First-principles data

Task: estimate the r²SCAN+rVV10 result for vacancy-ordered double perovskite Cs2ZrBr6 (Fm-3m).
Answer: magnetization M 0.00 μ_B/atom

Q: What does r2SCAN give for wurtzite-derived Mg2PN3?
A: The magnetization M is 0.00 μ_B/atom.

Task: estimate the r2SCAN result for chalcopyrite AGSe.
Answer: magnetization M 0.00 μ_B/atom

Q: What does HSE06 give for Ag2SiS3 (Cmc2_1)?
A: The magnetization M is 0.00 μ_B/atom.

Q: What does r²SCAN+rVV10 give for AgIn2Te3I (Cm)?
A: The magnetization M is 0.00 μ_B/atom.

Task: estimate the r²SCAN+rVV10 result for cesium hexachlorozirconate (Fm-3m).
Answer: magnetization M 0.00 μ_B/atom

Q: What does r²SCAN+rVV10 give for the calcium bismuth chloride Ca2BiCl (R-3m)?
A: The magnetization M is 0.00 μ_B/atom.

Q: What does r2SCAN give for the beryllium indium sulfide BeIn2S4 (I-42m)?
A: The magnetization M is 0.00 μ_B/atom.

Q: What does r²SCAN+rVV10 give for the rubidium zirconium bromide Rb2ZrBr6 (Fm-3m)?
A: The magnetization M is 0.00 μ_B/atom.